Computed values

adsorbed TiF4 on the silicon-terminated (111) surface of C54-phase TiSi2 already bearing 17.6 hydrogen adatoms per square nanometer, 1.36 nm² cell; RPBE//rev-vdW-DF2 (remark: the same calculation in rev-vdW-DF2 missed its lab check on clean surfaces; the surface itself rearranges; the layer has a lower arrangement that the search missed; the search may have missed a lower arrangement of the layer; may include a further rebuilding of the surface); adsorption energy ΔE_ads (exothermic negative) 0.11 eV; adsorption energy relative to that on the clean surface (positive = destabilized) 0.02 eV